the gas-phase reaction Ni(C2Me2)(CO)3 → Ni(C2Me2)(CO)2 + CO (C2Me2: 2-butyne) was studied in ωB97M-V//PBE0-D3(BJ) (remark: this method missed its lab check), where its bond dissociation enthalpy at 298 K equals 31.1 kJ/mol, its Gibbs energy of reaction at 298 K and 1 bar equals -8 kJ/mol, its Gibbs energy of reaction at 500 K and 1 bar equals -35 kJ/mol and its Gibbs energy of reaction at 700 K and 1 bar equals -62 kJ/mol.

an uncharged 180° domain wall in an SnS-type monolayer of SnS (at +2% strain along the armchair axis with the other axis held, started on a row with an upper metal, two walls per 10 cells) was studied in LDA (remark: not checked against measurements; the walls overlap; the wall may be at a saddle, and functionals differ widely), where its wall energy (negative if stripes are preferred) equals 8.76 meV/Å and its peak polar displacement between the walls as a share of the uniform layer's equals 0.67.

Within r²SCAN+rVV10, HexSH adsorbed on bare β-Mo2N(001) (coverage 0.69 per nm², intact) (remark: the surface is metastable, as it has a lower form; at best metastable, as a reacted form is lower in r2SCAN+rVV10) is found to have a shortest bond from adsorbate S to surface Mo of 2.53 Å, a largest change in S-C bond length on adsorption of 0.018 Å, a largest change in C-H bond length on adsorption of 0.017 Å and a largest change in C-C bond length on adsorption of -0.010 Å.

An O atom (bonded to 3 In and 1 Zn at 2.10 to 2.27 Å) in amorphous In-Ga-Zn oxide (In:Ga:Zn = 3:1:1) (defect-free, quenched sample 3) was studied in LAK on r²SCAN geometries (remark: such values missed their lab check; a learned potential made the glass), where its quadrupole coupling C_Q of ¹⁷O equals -2.36 MHz.

Within DD-r²SCAN, an O self-interstitial in monoclinic HfO2 in P2_1/c (in its lowest form at each charge) (remark: not checked against measurements) is found to have a lowest principal value of the elastic dipole (positive if it expands the crystal) (charge 0) of 1.8 eV, a middle principal value of the elastic dipole (positive if it expands the crystal) (charge 0) of 4.6 eV and a highest principal value of the elastic dipole (positive if it expands the crystal) (charge 0) of 6.5 eV.

monoclinic (P21/c) ZrO2 with Ge on 6.25% of the cation sites, with the dopants filling adjacent cation planes in turn, normal to the polar phase's c axis (stress-free, Zr30Ge2O64 cell) was studied in LDA (remark: not checked against measurements), where its mean optical permittivity equals 5.26.

Within rev-vdW-DF2, W4Cl16S4 (solid) (molecular crystal, space group P21/c, 2 formula units per primitive cell) is found to have a mean W-S bond length of 2.098 Å, a mean W-Cl bond length of 2.470 Å, a shortest intermolecular Cl-S contact of 3.47 Å, a shortest intermolecular Cl-Cl contact of 3.48 Å and a shortest intermolecular W-Cl contact of 4.22 Å.

dissociation of adsorbed Mo(CH3C(O)CC(CH3)O) into Mo* and CH3C(O)CC(CH3)O* on Mo(110) was studied in RPBE//rev-vdW-DF2 (remark: this method puts whole depositions too far uphill), where its reaction energy (each species adsorbed separately) equals -0.23 eV.

Within r²SCAN+rVV10, a pseudomorphic V film on Rh(111) (1 monolayer) (remark: the slab's magnetism may be an artefact) is found to have a work function of 4.41 eV, a shortest distance from the first layer to substrate Rh of 2.54 Å, a Bader charge per atom of the first layer of 0.44 e, a magnitude of the top layer's Hirshfeld spin moment per atom of 1.22 μB and a top layer's d-band centre relative to the Fermi level of 0.39 eV.

Ga-site Sb in wurtzite GaN in P6_3mc (net spin 1 μB at charge +1 and 0 μB at charge 0) was studied in DD-r²SCAN + one-dimensional multiphonon theory with HSE06 coupling (remark: one vibration describes it poorly; near or past the s-wave limit, so it only shows fast capture; such values missed their lab check badly, and real capture can be far faster), where its direct multiphonon capture cross-section at 300 K (electron capture at charge +1) equals 5.9e-12 cm².

The 13 O atoms (those within 4 Å of the defect) at an O vacancy holding one H (charge -1; as H on metal; the missing O was bonded to 2 In, 1 Ga and 1 Zn; nearest metals Zn at 1.6 Å, Ga at 2.2 Å, In at 2.4 Å, Ga at 3.1 Å and In at 3.3 Å) in InGaZnO4 in the amorphous phase was studied in r2SCAN (remark: not checked against measurements; a learned potential made the glass; metals trap two of the electrons, and in HSE06 such forms are almost never as stable as charge +1; without the cell's charged background, about 0.2 eV higher per unit of positive charge), where its mean initial-state O 1s binding-energy shift (relative to the same atoms without the defect) equals 0.09 eV.

the reaction CHNC(CH3)NC* → CNC(CH3)NC* + H* on Ru(10-15) was studied in rev-vdW-DF2 (remark: this method missed its lab check), where its activation barrier from the adsorbed reactant equals 0.51 eV.

Within HSE06, near-interfacial V_O defect with one F atom added, a-SiO2 on a-InGaZnO4, model #2 (5.7 Å into the amorphous SiO2 from interface 2) (remark: one site in one model) is found to have a net spin moment (charge state 0) of 1 μB, a length of the F atom's shortest bond, to Si (charge state 0) of 1.572 Å, an intrinsic atomic orbital (IAO) charge of the F atom (charge state 0) of -0.54 e and a largest Hirshfeld spin of one atom, on Si (charge state 0) of 0.59 μB.

gaseous Hf(N(CH3)2)3Cp was studied in PBE0-D3(BJ), where its Hf-N distance (centre to ligand) equals 2.043 Å, its shortest Hf-C distance (centre to ligand) equals 2.514 Å, its longest Hf-C distance (centre to ligand) equals 2.555 Å, its intrinsic atomic orbital charge on the central Hf equals 1.34 e and its Bader charge on the central Hf equals 2.39 e.

a free-standing (110) film of 4 cation layers cut from rutile (P42/mnm) GeO2 (2×1 cell, with 2 H2O taken up on each face per 36 Å² cell) was studied in r²SCAN+rVV10 (remark: not checked against measurements; sensitive to the arrangement of H), where its magnitude of the difference between its faces' vacuum levels equals 0.00 eV and its change in ionisation energy from the bare film (from the bulk band edge, mean of both faces) equals -1.55 eV.

Rh on Si's site in diamond cubic Si in Fd-3m (charge 0, spin 1/2, about C3v symmetry, nucleus: Si with 1 Rh at 2.30 Å and 3 Si at 2.35 to 2.39 Å, 3.9 Å from the atom with the most spin, mean of 3 alike) was studied in HSE06 (remark: sensitive to the k-mesh; the isotropic part lacks core polarization), where its principal ²⁹Si hyperfine value (smallest in size) equals -0.67 MHz, its principal ²⁹Si hyperfine value (middle in size) equals -2.29 MHz and its principal ²⁹Si hyperfine value (largest in size) equals -9.34 MHz.